Formula	experimental value	Method	Static relative permittivity
ilmenite NbNaO3	NbNaO3 (perovskite, Pbcm): static permittivity 350	r2SCAN meta-GGA	14.1